PdAu3Zn4 (#51) was studied in r²SCAN, where its CIE L* equals 87, its CIELAB red-green coordinate a* equals 13, its CIE 1976 b* coordinate equals 19 and its C* value in CIELAB color space equals 23.
Within r²SCAN, YIn7 (Fm-3m) is found to have a CIE L* of 92, a CIELAB red-green coordinate a* of 0.00, a CIE 1976 b* coordinate of 2 and a C* value in CIELAB color space of 2.
Within r²SCAN, calcium iridate (#182) is found to have a CIE L* of 42, a CIELAB red-green coordinate a* of 13, a CIE 1976 b* coordinate of -8 and a C* value in CIELAB color space of 15.
Within r²SCAN, Ti3NiIr2In2Ga (#38) is found to have a CIE L* of 79, a CIELAB red-green coordinate a* of 1, a CIE 1976 b* coordinate of 1 and a C* value in CIELAB color space of 1.
Sc3In2Te6 (#12) was studied in r2SCAN+rVV10, where its CIE L* equals 71, its CIELAB red-green coordinate a* equals -2, its CIE 1976 b* coordinate equals -1 and its C* value in CIELAB color space equals 3.
Mn3Fe (#123) was studied in r²SCAN, where its CIE L* equals 83, its CIELAB red-green coordinate a* equals -1, its CIE 1976 b* coordinate equals 9 and its C* value in CIELAB color space equals 9.
Within r²SCAN, Sr3Cu2Ga4 (C2/m) is found to have a CIE L* of 79, a CIELAB red-green coordinate a* of -1, a CIE 1976 b* coordinate of 3 and a C* value in CIELAB color space of 3.
Within r²SCAN, IrGaAl (Pnma) is found to have a CIE L* of 71, a CIELAB red-green coordinate a* of -1, a CIE 1976 b* coordinate of 1 and a C* value in CIELAB color space of 2.